DFT results

| Compound | Symmetry | Method | Pressure derivative of the average refractive index (dn/dP) [10⁻³ per GPa] | Maximum stress-optic coefficient [per TPa] | Maximum M2 (longitudinal acoustic mode) [10⁻¹⁵ s³/kg] | Maximum Brillouin figure of merit n⁷p²/(ρv) [10⁻⁹ m² s/kg] |
|---|---|---|---|---|---|---|
| zinc-blende ZnS | F-43m | r2SCAN | 0.28 | 18.28 | 2.17 | 69.5 |